{"formula": "B2 W0.5Mo0.5", "case": "vanadium atom occupying a tungsten lattice site, 1 in every 16 substituted", "xc": "r²SCAN", "average DOS within approximately ±0.4 eV of the Fermi level [states/eV per atom]": 0.496}
{"formula": "monoclinic Rb2BaCd2S4", "sg": "No. 12", "xc": "HSE06", "mean shortest distance from S to any other atom [Å]": 2.552}
{"formula": "TiIrSi", "sg": "Pnma", "case": "Cr substituting for Ti, 1 in 8", "xc": "r²SCAN", "cell length a [Å]": 6.242, "lattice parameter b [Å]": 3.852, "length of lattice vector c [Å]": 7.191, "average bond length at the dopant site (11 nearest neighbors) [Å]": 2.798, "relative change in mean atomic volume [%]": -0.319}
{"formula": "zinc blende BeSe", "case": "silver atom occupying a beryllium lattice site, 1 in every 27 substituted", "xc": "r²SCAN", "remark": "doubtful", "net magnetic moment of the simulation cell (spin only) [Bohr magnetons]": 0.250, "maximum spin magnetic moment on a single atom [Bohr magnetons]": 0.039}
{"formula": "CaMg3O4", "sg": "Pmmm", "case": "neutral O vacancy (site 3 of 3), 32-atom cell, from the pure elements", "xc": "TPSS", "remark": "doubtful: it includes the strain energy of another functional's geometry", "formation enthalpy [eV]": 6.74}
{"formula": "Ca6Pt5Ag", "sg": "Cmmm", "case": "(010) surface, 22.0 Å film", "xc": "HISS", "remark": "doubtful: it includes the strain energy of another functional's geometry", "surface energy per unit area [J/m2]": 0.75}
{"formula": "PtTeSe4", "sg": "P-1", "xc": "r2SCAN+rVV10", "bulk modulus B [GPa]": 35}
{"formula": "rhombohedral Ga2B5N6P", "sg": "No. 160", "xc": "r2SCAN+SOC", "remark": "doubtful: it includes the strain energy of another functional's geometry", "E_form [eV per atom]": -0.53}
{"formula": "tetragonal FeCo2Al3 (1 1 0)", "sg": "No. 123", "case": "film thickness 4.0 Å", "xc": "HSE06", "remark": "doubtful", "work function [eV]": 4.26}
{"formula": "trigonal RbLiSnF6", "sg": "No. 149", "xc": "PBEsol", "bulk modulus B [GPa]": 25}
{"formula": "monoclinic HfO2 (1 0 0)", "sg": "No. 12", "case": "film thickness 5.2 Å", "xc": "r²SCAN", "E_vac − E_CBM [eV]": 2.83, "measured": "HfO2 (phase not stated): electron affinity 2.5 eV"}
{"formula": "corundum-type V2O3", "sg": "R-3c", "case": "Pb substituting for V, 1 in 16", "xc": "HSEsol", "average DOS within approximately ±0.4 eV of the Fermi level [states/eV per atom]": 0.014, "net magnetic moment of the simulation cell (spin only) [Bohr magnetons]": 29, "maximum spin magnetic moment on a single atom [Bohr magnetons]": 1.681}
{"formula": "Ca2RuZn3", "sg": "R-3m", "case": "neutral Ca-on-Ru antisite, 24-atom cell", "xc": "r2SCAN+D3(BJ)-ATM", "average DOS within approximately ±0.4 eV of the Fermi level [states/eV per atom]": 0.524}
{"formula": "orthorhombic Mo2BC", "sg": "No. 63", "case": "nitrogen atom occupying a carbon lattice site, 1 in every 8 substituted", "xc": "PBEsol", "average DOS within approximately ±0.4 eV of the Fermi level [states/eV per atom]": 0.385}
{"formula": "La4AgZn2Al", "sg": "R-3m", "case": "(10-10) surface, 6.1 Å film", "xc": "r2SCAN+SOC", "average DOS within approximately ±0.2 eV of the Fermi level [states/eV per atom]": 0.882}
{"formula": "tetragonal Zr4CoAg", "sg": "No. 123", "xc": "r²SCAN", "cell length a [Å]": 3.227, "length of lattice vector c [Å]": 11.51}
{"formula": "KAcSeTe", "sg": "R3m", "case": "(11-20) surface, 4.6 Å film", "xc": "HSE06", "E_vac − E_CBM [eV]": 2.15}
{"formula": "orthorhombic HfTi2SiO8 (0 1 0)", "sg": "No. 35", "case": "film thickness 9.7 Å", "xc": "PBEsol", "calculated energy band gap [eV]": 1.14}
{"formula": "Sn6GeSi3", "sg": "R3m", "xc": "mBEEF", "remark": "doubtful", "average DOS within approximately ±0.4 eV of the Fermi level [states/eV per atom]": 0.101}
{"formula": "D022 NbPd3", "sg": "I4/mmm", "case": "Cd substituting for Nb, 11.1% Cd", "xc": "HLE17", "average DOS within approximately ±0.4 eV of the Fermi level [states/eV per atom]": 0.603}
{"formula": "orthorhombic GaAlS3 (0 1 0)", "sg": "No. 62", "case": "film thickness 5.3 Å", "xc": "HSE06", "mean NN distance [Å]": 2.225, "slab thickness between the outermost nuclei [Å]": 5.581, "minimum interatomic distance [Å]": 2.173}
{"formula": "rhombohedral Ga4BP5 (11-20)", "sg": "No. 160", "case": "film thickness 5.6 Å", "xc": "PBEsol", "E_vac − E_CBM [eV]": 4.87}
{"formula": "TaSi2", "sg": "P3112", "case": "Pd substituting for Ta, 1 in 9", "xc": "LDA", "average DOS within approximately ±0.4 eV of the Fermi level [states/eV per atom]": 0.307}
{"formula": "tetragonal YMn4Al8", "sg": "No. 139", "case": "neutral vacant manganese site, 26-atom supercell", "xc": "HSE06", "average DOS within approximately ±0.4 eV of the Fermi level [states/eV per atom]": 0.389}